amorphous InGaZnO₄ quenched at 270 K/ps, O atom (bonded to 1 In, 1 Ga and 2 Zn; to 2 In and 2 Zn without the defect; 3.76 Å from the defect) at an O vacancy holding one H (charge -1; as H on metal; the missing O was bonded to 1 In, 1 Ga and 2 Zn; nearest metals Ga at 1.7 Å, Zn at 1.9 Å, In at 2.1 Å, Zn at 2.2 Å and Zn at 3.4 Å) by r2SCAN (remark: not checked against measurements; a learned potential made the glass; metals trap two of the electrons, and in HSE06 such forms are almost never as stable as charge +1; without the cell's charged background, about 0.2 eV higher per unit of positive charge; with the core hole its sign may differ) -> initial-state O 1s core-level shift (CLS) from the mean O binding energy in the defect-free film -0.05 eV, initial-state O 1s core-level binding energy shift relative to the same atom in the defect-free structure 0.23 eV
amorphous In-Ga-Zn oxide (In:Ga:Zn = 1:3:2), O atom (bonded to 2 Ga and 1 Zn; 2.70 Å from the defect) at an O vacancy (charge 0; the missing O was bonded to 1 In and 2 Ga; nearest metals Ga at 1.8 Å, In at 1.8 Å, Ga at 2.8 Å, Ga at 3.3 Å and Zn at 3.3 Å) by HSE06 on r2SCAN geometries (remark: such values missed their lab check; a learned potential made the glass) -> C_Q(¹⁷O) 5.75 MHz
bare Cu2O(111), C atom (in CH3; bonded to 3 H, and to O of the surface) of reacted AlMe2Cl (split into CH3AlCl (on Cu and O) and CH3O (with O from the slab, with no bond to the surface)), coverage 0.81 per nm² by r2SCAN on r2SCAN+rVV10 geometries (remark: another termination may be more stable; the surface is metastable, as it has a lower form; other products may be lower) -> ground-state partial charge on C from Bader analysis 0.45 e
otherwise H-covered 4H-SiC(11-20), reaction CH3* + H* → CH2* + H2(g) (elimination from an adsorbed fragment; the group's H leaves with the other site's H) at two bonded surface atoms (Si-CH3 and C-H), 1.07 nm² cell by rev-vdW-DF2//r2SCAN+rVV10 (remark: not checked against measurements; the path's product lies well above the lowest) -> transition-state energy relative to the adsorbed products 0.24 eV
amorphous Nb2O5, reaction Nb-O + H2S → Nb-SH + H-O of one molecule with one Nb-O bond, at one 2.01 Å bond picked as typical, with the attacked Nb bonded to 5 O, and the leaving O to 2 Nb at an angle of 141° to the bond, in the product by r2SCAN+rVV10 (remark: a learned potential made the glass; the attacked bond doesn't fully break) -> q_Bader(attacked Nb) 2.72 e, Bader charge of the leaving oxygen -1.26 e, Bader effective charge of the S atom originating from the molecule -0.42 e, Bader charge of the transferred hydrogen 0.64 e
zinc-blende GaSb (F-43m), O on Sb's site, charge +1, C3v symmetry, local vibrational mode: the 2nd highest of 3 by HSE06 at r2SCAN's lattice -> harmonic frequency calculated in the 64-atom host supercell with one k-point 275 cm^-1
adsorbed Cl atom on the Si-terminated (011) surface of IrSi (cell axes b < a < c) carrying 19.1 preadsorbed Ir per nm², periodic surface cell of 1.57 square nanometres by rev-vdW-DF2 -> net Bader charge of the adsorbate -0.32 e, ΔWF on adsorption -0.05 eV, highest harmonic vibrational frequency of the adsorbate 270 cm^-1
gaseous O3, name: ozone by binary-encounter-Bethe (BEB) theory on G0W0 levels//ωB97X-D3(BJ) (remark: not checked against measurements; spin-contaminated) -> total electron-impact ionization cross section Q_ion(15 eV) 0.190 Å², total electron-impact ionization cross section Q_ion(20 eV) 0.777 Å², total electron-impact ionization cross section Q_ion(30 eV) 2.09 Å², total electron-impact ionization cross section Q_ion(50 eV) 3.57 Å², total electron-impact ionization cross section Q_ion(70 eV) 4.18 Å², total electron-impact ionization cross section Q_ion(100 eV) 4.43 Å²
amorphous Ga-Zn oxide (Ga:Zn = 1:1), Zn atom (bonded to 4 O at 1.86 to 2.00 Å), defect-free, quenched sample 4 by HSE06 on r2SCAN geometries (remark: such values missed their lab check; a learned potential made the glass) -> electric quadrupole interaction constant C_Q(⁶⁷Zn) -14.6 MHz
HfO2 (Pca21), Zr on Hf's site, charge -1, spin 1/2, about C1 symmetry, nucleus: Hf with 7 O at 2.07 to 2.34 Å, 3.27 Å from the atom with the most spin by DD-PBE0 on HSE06 geometries (remark: hardly checked against measurements for such a metal; the electron may be partly the host's own; the isotropic part lacks core polarization) -> ¹⁷⁷Hf isotropic hyperfine parameter a_iso -15.0 MHz, dipolar ¹⁷⁷Hf hyperfine coupling constant T (A∥ = a_iso + 2T) 2.66 MHz
non-crystalline In₂O₃, O atom (bonded to 4 In; to 3 In without the defect; 3.42 Å from the defect) at an O vacancy (charge +2; the missing O was bonded to 3 In; nearest metals In at 2.1 Å, In at 2.2 Å, In at 2.4 Å, In at 2.8 Å and In at 3.3 Å) by HSE06 on r2SCAN geometries (remark: such values missed their lab check; a learned potential made the glass) -> C_Q(¹⁷O) 3.34 MHz
clean iridium (111) surface, ordered monolayer of the phosphonic acid C18H39O3P (R-PO(OH)2 → RPO3H* + ½ H2, R = octadecyl), coverage 5.24 molecules nm⁻², 1 per surface cell by BEEF-vdW on rev-vdW-DF2 geometries (remark: not checked against measurements) -> surface work function prior to functionalisation 5.72 eV
alpha-quartz SiO2 (P3221), S on O's site next to Zr on Si's site, net spin 1 μB at charge +3 and 0 μB at charge +2, in a metastable form at charge +2 by r2SCAN (remark: it has rearranged away from the named sites; an unsure charge correction; one vibration describes it poorly; such values missed their lab check) -> energy of the effective phonon mode at charge +3, 1D configuration coordinate for the +3/+2 transition 22 meV, Huang-Rhys parameter for charge state +2, from the relaxed geometry of charge state +3 49, energy of the effective phonon mode at charge +2, 1D configuration coordinate for the +3/+2 transition 24 meV, photoluminescence linewidth at 0 K for recombination of a conduction-band electron with the defect in charge state +3 0.50 eV
rock-salt MgO with 2 Al on Mg sites and 1 Mg vacancy in a 16-formula-unit supercell, most stable ordering identified (I4/mmm), optimized at zero stress by DD-PBE0 on r2SCAN+rVV10 geometries (remark: not checked against measurements) -> calculated energy gap 8.22 eV
amorphous phase of In-Ga-Zn-O with 3:1:1 cation stoichiometry, O atom (bonded to 2 In and 1 Ga; 3.48 Å from the defect) at interstitial H (charge -1; as a hydroxyl; nearest metals Ga at 2.4 Å, Ga at 2.4 Å, In at 3.0 Å, In at 3.0 Å and Zn at 3.3 Å) by LAK on r2SCAN geometries (remark: such values missed their lab check; a learned potential made the glass; metals trap two of the electrons, and in HSE06 such forms are almost never as stable as charge +1; includes a lasting rearrangement of the glass) -> C_Q(¹⁷O) 4.86 MHz
polar orthorhombic (Pca21) Hf0.75Zr0.25O2 with Sc on 6.25% of the cation sites and compensating vacancies on 1.56% of the O sites, stress-free, one quasi-random Hf23Zr7Sc2O63 cell, uniform polarization reversal with oxygen crossing the cation planes, through Pbcm by r2SCAN+rVV10 (remark: this method missed its lab check; real films switch at far lower fields) -> forward intrinsic coercive field (maximum-slope estimate from the switching path) 17.8 MV/cm, E_c,int from the path's maximum slope, backward direction 17.3 MV/cm
Ni atom inserted into amorphous La₂Hf₂O₇, charge state +1, averaged over cells by r2SCAN (remark: a learned potential made the glass) -> Ni Bader charge, transition-state configuration of migration 0.71 e, transition-state total magnetic moment for migration 1 Bohr magnetons, Ni nearest-neighbor distance at the top of the migration barrier 1.86 Å, transition-state strain energy of the glass matrix for migration 1.37 eV
Gd–Si co-doped polar o-phase Hf₀.₅Zr₀.₅O₂ (Pca2_1) with Gd on 6.25% and Si on 3.12% of cation sites, compensated by vacancies on 1.56% of O sites, zero stress, single Zr₁₅Hf₁₄Gd₂SiO₆₃ SQS, single domain, axis 1 ∥ long axis, axis 3 ∥ P (fluorite reference) by r2SCAN (remark: not checked against measurements) -> piezoelectric coefficient e33 -0.63 C m⁻², piezoelectric coefficient e31 -1.01 C m⁻², piezoelectric coefficient e32 -0.99 C m⁻², piezoelectric coefficient e15 -0.01 C m⁻², piezoelectric coefficient e24 0.77 C m⁻²
amorphous oxide of Ga and Zn in the atomic ratio 2:1, O atom (bonded to 2 Ga and 2 Zn; 2.47 Å from the defect) (the lower in shift of 2 such) at an O vacancy with one H 2.5 Å away (charge -1; as H on metal; the missing O was bonded to 2 Ga and 2 Zn; the metals nearest to the vacant site are Zn at 1.6 Å, Ga at 2.1 Å, Ga at 2.2 Å, Zn at 2.4 Å and Ga at 3.6 Å) by r2SCAN (remark: not checked against measurements; a learned potential made the glass; metals trap two of the electrons; without the cell's charged background, about 0.2 eV higher per unit of positive charge; with the core hole its sign may differ) -> initial-state O 1s core-level shift (CLS) from the mean O binding energy in the defect-free film -0.29 eV, initial-state O 1s core-level binding energy shift relative to the same atom in the defect-free structure -0.25 eV
amorphous oxide of In and Ga in the atomic ratio 1:5, Ga atom (neighbours O at 1.84, 1.85, 1.90 and 2.28 Å; H at 1.59 Å; nearest metal Ga at 2.99 Å; 1.59 Å from the defect) at an O vacancy holding one H (charge +1; as H on metal; the missing O was bonded to 3 Ga; nearest metals Ga at 1.8 Å, Ga at 2.0 Å, Ga at 2.1 Å, Ga at 3.1 Å and Ga at 3.6 Å) by LAK ΔSCF on r2SCAN geometries (remark: not checked against measurements; a learned potential made the glass; without the cell's charged background, about 0.2 eV higher per unit of positive charge) -> Ga 2p core-level binding energy shift relative to the Ga average in the defect-free film -0.43 eV
gaseous Si(vinyl)Cl2, name: dichloro(vinyl)silicon by binary-encounter-Bethe (BEB) theory on G0W0 levels//ωB97X-D3(BJ) (remark: this method missed its lab check) -> peak electron-impact TICS 15.1 Å²
OH-terminated β-Ga₂O₃(010) with 5.8 terminal and 5.8 bridging hydroxyls per nm², surface O atom (bonded to 2 Ga, and to Ga of the adsorbate; 1.7 Å below the adsorbate-free surface's top heavy atom; one of 2 alike) beside the adsorbed product of the step O-H* + O-GaMe2* → (O)2GaMe* + CH4 (earlier: GaMe3 binds at O-H and loses Me as CH4), areal coverage of 0.73 per square nanometer by PBEsol ΔSCF on r2SCAN+rVV10 geometries (remark: its lab check passed, but had no case like this; the product may have lower forms) -> O 1s core-level binding energy (CLBE, from the surface's pre-adsorption vacuum level, aligned to one measured peak) 535.65 eV, XPS chemical shift of O 1s from the substrate component -0.12 eV
alpha-Ge, Si-vacancy complex, net magnetization 1 μB (q = -1), 2 μB (q = -2) by HSE06 (remark: the spin is unsure; the pair isn't bound at some charges) -> (−1/−2) CTL above the VBM 0.38 eV, (−1/−2) CTL below the CBM 0.41 eV
wurtzite GaN (P6₃mc), substitutional Zn on the Ga site complexed with a N vacancy, charge 0, atom: N with 3 Ga at 1.91 to 1.94 Å and 1 Zn at 1.97 Å, 2.0 Å from the defect by HSE06 ΔSCF on r2SCAN geometries (remark: such values missed their lab check) -> N 1s core-level shift relative to the perfect crystal -0.37 eV
gaseous Cu(O2CH), name: (formato)copper by binary-encounter-Bethe (BEB) theory on G0W0 levels//ωB97X-D3(BJ) (remark: not checked against measurements) -> peak electron-impact TICS 9.23 Å², electron kinetic energy at the ionisation cross-section peak (E_peak) 110 eV
initially bare ZrN(100), after adsorbing 4.8 F per nm², removal of one surface atom as ZrF4(g), 0.84 nm² cell by rev-vdW-DF2//r2SCAN+rVV10 (remark: not checked against measurements; an upper bound) -> removal energy at the easiest site found, with any ligands taken from the surface 5.13 eV
single Ir adatom at a square-microfacet (A-type) step on the Ti(0001) surface by PBEsol (remark: the same calculation in r2SCAN+rVV10 missed its lab check on metal adatoms; the adatom is metastable, as it's lower once it enters or rearranges the surface) -> adsorption energy of the adatom attached to the step from the lower terrace, free-atom reference (negative = bound) -9.809 eV
hydrolytic cleavage of the Si-O bond in aqueous Si(CH₃)₃-OH (a cluster representing a low-k OSG dielectric), neat H₂O, direct path not via an adduct, 3 added explicit H₂O by DLPNO-CCSD(T)/CBS//B3LYP-D4 plus ωB97M-V/SMD solvation (remark: this method missed its lab check; the change with temperature is unreliable) -> log10 of the Eyring rate constant per bond (s⁻¹) in pure water at 80 °C -13.8, log10 of the Eyring rate constant per bond (s⁻¹) in pure water at 160 °C -10.5
ZB AsGa, substitutional B on the Ga site complexed with a H interstitial defect, defect charge +1, Cs point symmetry by RPBE at r2SCAN's lattice (remark: the structure may be metastable in r2SCAN) -> H-As bond distance at the defect in the 64-site cell with one k-point 1.552 Å, B–As separation averaged over 4 neighbours of the defect's boron atom (64-site supercell, single-k-point sampling) 2.145 Å
HfOF₂ in the amorphous phase, reaction Hf(C2H5)2* + 2 F* → Hf vacancy + HfF2(C2H5)2(g) at a top Hf atom (originally bonded to 6 F), in-plane supercell area: 1.39 nm2 by rev-vdW-DF2//r2SCAN+rVV10 (remark: not checked against measurements; one site of one small amorphous model) -> energy cost of releasing the etch product from the surface into the gas phase 2.31 eV
O-vacancy defect near the interface between Al₂SiO₅ and GaN(0001), Ga-face (0001) GaN/amorphous Al₂SiO₅ interface 1, 0.8 Å on the a-Al₂SiO₅ side, bonded to 2 Al + 1 Ga by r2SCAN (remark: one site in one model; a lower structure may be missing; the same calculation in HSE06 missed its lab check) -> Fermi level position above the GaN VBM where the stable charge state changes between +2 and +1 1.81 eV
GaAl7N8 (Cm), interstitial Ag, an ordered alloy by HSE06 (remark: a lower state may be missing; less sure for a partly filled d or f shell; the host's gap may be too narrow; this method missed its lab check) -> (+2/+1) CTL above the VBM 0.42 eV, (+2/+1) CTL below the CBM 4.81 eV, (+1/−1) CTL above the VBM 4.44 eV, (+1/−1) CTL below the CBM 0.79 eV